DFT results

HSE06@PBE run on double perovskite Ba₂CdWO₆ (Fm3̄m) finished: computed electronic band gap = 4.83 eV
rev-vdW-DF2 run on SnZr2S3Se3 (R3) finished: optical absorption threshold at 10 per micron = 1.013 eV, reflectance at 589 nm = 38.41 %, refractive index at 589 nm = 3.710, k (589 nm) = 1.383, refractive index at 193 nm = 1.621, k (193 nm) = 2.408
PBEsol run on Mn-Co-Al compound Mn₃Co₄Al (Cmmm), +1.5% biaxial strain in the (001) plane finished: mean atomic volume = 11.3 Å³/atom
PBEsol run on tin beryllium cadmium selenide (Sn₂BeCd₃Se₆) (P3m1) finished: mean atomic volume = 28.5 Å³/atom
B1WC run on C₁₃H₆F₃I₂N (P2₁2₁2₁), at 2 GPa finished: computed electronic band gap = 3.01 eV
r2SCAN run on barium lanthanum aluminum oxide (BaLaAlO₄) (I4mm) finished: ρ = 6.426 g/cm3, average nearest-neighbor distance = 2.129 angstrom, a-axis lattice constant = 3.849 angstrom, c-axis length = 12.81 angstrom, average distance from the Al site to its 5 nearest neighbors = 1.939 angstrom
optB86b-vdW run on BaAu2Al2 (P4/nmm), at 0.5 GPa finished: electronic density of states near the Fermi level (within about 0.2 eV) = 0.605 states/eV per atom
r²SCAN-L run on Al4SiC4 (P63mc), -2% biaxial strain in the (0001) plane finished: average electron effective mass = 0.35 m0
HSEsol run on magnesium gallium telluride (MgGa₂Te₄) (P4̄2m) finished: computed electronic band gap = 1.34 eV
PBEsol run on zirconium iridium bismuth antimonide (Zr₆IrBiSb) (P6̄) finished: electronic density of states near the Fermi level (within about 0.4 eV) = 0.818 states/eV per atom
MS2 run on PtZnC₄N₄ (P4₂/mcm), at 3 GPa finished: computed electronic band gap = 3.95 eV
PET-OMat-S (machine-learned potential) run on Na2SrSiSe4 (I-42m) finished: minimum optical phonon frequency ω_min at the Γ point (imaginary modes negative) = 33.98 cm-1
HSE06 run on ZnSb₄Te₇ (P3̄m1) (remark: doubtful: it includes the strain energy of another functional's geometry) finished: formation energy = -0.15 eV atom⁻¹
MACE-MPA-0 (machine-learned potential) run on cubic Laves phase YCo₂, -0.8% biaxial strain in the (111) plane finished: elastic strain energy = 0.941 meV/atom, avg. in-plane stress (+ = tension) = -1.234 GPa
r²SCAN+rVV10 run on HfPt2Se3Te3 (Cm) finished: computed electronic band gap = 0.24 eV
PBEsol+SOC run on double perovskite Ba₂CdReO₆ finished: electronic density of states near the Fermi level (within about 0.2 eV) = 0.513 states/eV per atom, maximum local spin moment = 0.608 μB, max. abs. orbital moment on a single atom = 0.230 μB